Computed values

| formula | space group | system | functional | remark | result |
|---|---|---|---|---|---|
| otherwise hydrogen-covered (110) surface of silicon | - | reaction SiH2CH3* + H* → SiH2* + CH4(g) (elimination from an adsorbed fragment; the group's CH3 leaves with the other site's H) at two bonded surface atoms (Si-SiH2CH3 and Si-H), simulation cell of area 1.25 nm² | HSE06-D3(BJ)//r²SCAN+rVV10 with a CCSD(T) cluster correction | not checked against measurements | E<sub>a</sub> 3.11 eV |
| clean surface of InGaZnO<sub>4</sub> in the amorphous phase | - | In atom (bonded to 3 N, and to 2 O of the surface) of intact adsorbed In(NMe2)3, 0.86 nm⁻² coverage | r²SCAN ΔSCF on r²SCAN+rVV10 geometries | its lab check passed, but had no case like this; one small patch, and a learned potential made the glass | In 3d5/2 core-level shift with respect to the substrate line 0.32 eV; initial-state In 3d5/2 chemical shift referenced to the substrate signal 0.47 eV; relaxation contribution to the In 3d5/2 chemical shift with respect to the substrate peak -0.15 eV |
| La3ZrSb5 | P63/mcm | r2SCAN structure | DFT-HSE06 | without dispersion, so weakly bound layers or chains may lie too far apart | v<sub>F</sub> (Fermi-surface average) 7.40 ×10⁵ m/s |
| cubic Ru | Fm-3m | (111) extrinsic stacking fault | DFT-r2SCAN | rough | expansion normal to the fault plane -0.08 Å |
| SiHI<sub>3</sub>_ads → SiI<sub>3</sub>_ads + H_ads on silicon-terminated tetragonal MoSi<sub>2</sub>(112) | - | - | r²SCAN+rVV10//rev-vdW-DF2 | not checked against measurements; a pose with a barely broken bond is lower | surface reaction energy ΔE, each adsorbate in its own cell -1.46 eV |
| orthorhombic TiSi<sub>2</sub> (titanium silicide) | Fddd | unsupported 0.21-nm-thick nanosheet with (001) faces, made, thickness of 1 atomic layer, 300 K, I ∥ [1-10], lattice parameters ordered a ≤ b ≤ c | PBEsol on rescaled r²SCAN geometries | not checked against measurements | ballistic Landauer conductance per width 3.61 G₀/nm; conductance per unit cross-section in the ballistic limit 1.32 ×10¹⁵ S/m²; ratio of ballistic conductance per cross-sectional area to that of the bulk 2.11; relative conductivity σ/σ<sub>bulk</sub> (constant-τ approximation, same τ for both) 1.72; ratio of majority-spin to total ballistic conductance 44 % |
| GaAs (gallium arsenide) | - | Sn-on-As substitution (SnAs), 1E20 defects/cc, defect charge -1, free-carrier scattering off | r²SCAN + T-matrix and Boltzmann transport | this method missed its lab check on dopants that give free carriers; the defect's scattering is probably a little low | reduction in lattice thermal conductivity at 300 K 26 %; additional thermal resistivity at 300 K 8.4 m K/kW |
| amorphous In<sub>2</sub>O<sub>3</sub> (a-In<sub>2</sub>O<sub>3</sub>) | - | O atom (of a hydroxyl; neighbours In at 2.23 Å (which has 6 O), In at 2.28 Å (6 O), In at 2.29 Å (6 O); H at 0.986 Å; 0.99 Å from the defect) at interstitial H (charge +1; as a hydroxyl; nearest metals In at 2.9 Å, In at 2.9 Å, In at 2.9 Å, In at 3.1 Å and In at 3.1 Å) | DFT-r2SCAN | such values missed their lab check; a learned potential made the glass | oxygen-17 quadrupolar coupling C_Q -5.37 MHz; electric-field-gradient (EFG) asymmetry η 0.26 |
| hydroxylated α-cristobalite SiO<sub>2</sub>(101) with 4.9 single silanols per nm² | - | reaction O-SiH2(NHtBu)* + H → O-SiH2* + tBuNH2 (ligand's removal by a hydrogen atom; following O-H* + SiH2(NHtBu)2 → O-SiH2(NHtBu)* + tBuNH2; the grafted Si is bonded to one O of the surface), surface supercell of 1.63 nm² | HSE06-D3(BJ)//r²SCAN+rVV10 | not checked against measurements; the saddle covers only part of the step | activation energy with respect to the adsorbed reactant 0.47 eV; ΔE‡ measured from the infinitely separated reactants 0.44 eV; barrier for the back reaction of the adsorbed products 0.10 eV; overall activation energy, largest rise from any state to a later one, with desorption included 0.57 eV |
| the gas-phase dissociative electron attachment e⁻ + IrCl(PF3)2 → IrCl(PF3) + PF3⁻ | - | - | ωB97M-V//ωB97X-D3(BJ) | not checked against measurements; includes a large, rough spin-orbit shift | minimum energy thermochemically required for the reaction at 0 K 2.69 eV |
| hydrogen-occupied oxygen vacancy (one H) in a-In-Ga-Zn-O, metal atomic ratio In:Ga:Zn = 1:2:1 | - | q = 0, d(H–Ga) = 1.56 Å, d<sub>min</sub>(H···O) = 2.73 Å | DFT-r2SCAN | a learned potential made the glass | net atomic charge of H from Bader analysis -0.41 e |
| clean Ta(110) | - | O atom (in CO; bonded to C, and to 3 Ta of the surface) of the adsorbed product of the step Ru(dmbd)(CO)3 → Ru(dmbd)(CO)2* + CO* (dmbd = 2,3-dimethylbutadiene), 0.81 nm⁻² coverage | RPBE ΔSCF on r²SCAN+rVV10 geometries | not checked against measurements; the product may have lower forms | O 1s core-level shift relative to O bonded to C in gas-phase Ru(dmbd)(CO)<sub>3</sub>, with the work function of the adsorbate-free surface added -2.05 eV |
| O vacancy with added 2 H near the interface of amorphous SiO<sub>2</sub> on amorphous InGaZnO<sub>4</sub> (model 2) | - | z = 0.5 Å into amorphous SiO<sub>2</sub>, with z = 0 at interface 2 | HISS | one site in one model; shallow levels aren't counted; the passivant doesn't stay bonded at the defect; includes a wider rearrangement of the stack | stable charge state at the a-InGaZnO<sub>4</sub> VBM 4 e; most stable charge state when E<sub>F</sub> lies at the CBM of a-InGaZnO<sub>4</sub> 2 e |
| rutile TiO<sub>2</sub> | - | H at an interstitial site (H<sub>i</sub>), charge 0, spin 1/2, about C1 symmetry, nucleus: Ti with 6 O at 1.91 to 2.00 Å, 3.5 Å from the atom with the most spin | DD-PBE0 on HSE06 geometries | hardly checked against measurements for such a metal; much of the isotropic part may be the PAW potential's error; the orbital term is left out, and may be large | ⁴⁷Ti Fermi contact term a<sub>iso</sub> -3.12 MHz |
| F substituting for one Si atom at a depth of 4.4 Å in Co/Si-terminated CoSi(100) | - | - | BEEF-vdW on rescaled rev-vdW-DF2 geometries | the same calculation in rev-vdW-DF2 missed its lab check on pure metals; the clean slab may be magnetic | substitution energy ΔE<sub>sub</sub> (F source: HF gas minus 0.5 H<sub>2</sub>, Si sink: solid Si) 4.50 eV |
| isolated Mn⁰–Y⁰ atom pair | - | lowest electronic state found, relative to the separated-atom limit | scalar-relativistic Hartree-Fock | not checked against measurements | two-body interaction energy at 2 Å separation 4.013 eV; two-body interaction energy at 2.2 Å separation 2.274 eV |